First-principles data

formula, theory, other spins edge below the valence band top [eV], other spins edge above the conduction band bottom [eV]
orthorhombic ErMnO₃, r2SCAN+U, 1.73, 1.90